Simulation summary

## Fe13Sn3 (Pm-3m), at 2.5 GPa
MACE-MPA-0 (machine-learned potential) results
volume: 13.1 Å³ per atom

## Co3PtGeSi3 (R3), +0.75% biaxial strain in the (11-20) plane
PBE results
volume: 12.3 Å³ per atom